Simulation summary

| Crystal | Space group | Case | Theory | Result |
|---|---|---|---|---|
| Bi<sub>2</sub>Sn<sub>2</sub>Pb<sub>4</sub>O<sub>13</sub> | Imm2 | - | PBEsol | hole mass (harmonic mean over directions) 1.746 m_e |
| W2S3Te | Imm2 | +0.5% uniaxial strain along [100] | PBE+D3(BJ) | hole mass (harmonic mean over directions) 1.782 m_e; energy relative to the unstrained cell 0.279 meV/atom; uniaxial stress, positive in tension 1.012 GPa |
| Mg4IBr7 | Cm | - | r2SCAN | hole mass (harmonic mean over directions) 1.150 m_e |
| Au<sub>3</sub>CsPCl | P3m1 | - | PBEsol | hole mass (harmonic mean over directions) 0.318 m_e |